DFT results

With rev-vdW-DF2, we obtain for subsurface interstitial H under the Si-terminated tetragonal WSi2(112) surface (1.2 H atoms/nm², most stable site up to 2.15 Å deep) a Δz of H from the topmost clean-surface atoms (positive outward) of -2.76 Å, a distance from the hydrogen atom to its nearest silicon neighbor of 1.76 Å, a distance from the hydrogen atom to its nearest tungsten neighbor of 1.79 Å and a Bader net atomic charge Q(H) of -0.52 e.

With rev-vdW-DF2, we obtain for substitutional H on one Si site 4.4 Å below the Si-terminated C54-TiSi$_2$(111) surface (axes a < b < c, H sits at the side of the vacancy, whose formation is included) (remark: the clean surface is partly reconstructed) a Δz of H from the topmost clean-surface atoms (positive outward) of -5.09 Å, a H displacement from the ideal lattice site of 1.17 Å, a distance from the hydrogen atom to its nearest titanium neighbor of 1.90 Å, a distance from the hydrogen atom to its nearest silicon neighbor of 1.95 Å, a Bader net atomic charge Q(H) of -0.47 e and a maximum host-atom displacement Δr$_{max}$ of 0.30 Å.